DFT results

compound, space group, functional, result
LuGaO3, P63/mmc, r2SCAN meta-GGA, average net Bader charge per Lu atom 2.22 e; average net Bader charge per Ga atom 1.97 e; average net Bader charge per O atom -1.40 e
Ba2Rh4SnSb3, P-4m2, r2SCAN meta-GGA, Ba 5p orbital occupancy per atom 6.0; DOS-weighted average of E − EF over occupied Ba 5p states -13.26 eV; Rh 4d orbital occupancy per atom 8.6; DOS-weighted average of E − EF over occupied Rh 4d states -2.33 eV; Sn 5s orbital occupancy per atom 1.5; DOS-weighted average of E − EF over occupied Sn 5s states -7.48 eV
KCaF3, Pnma, r2SCAN meta-GGA, stiffness coefficient c44 19.8 GPa; stiffness coefficient c55 31.6 GPa; stiffness coefficient c66 23.1 GPa
La3Ir4Ga2, C2/m, r2SCAN meta-GGA, "resistivity × MFP, worst axis 36.4 ×10⁻¹⁶ Ω m²"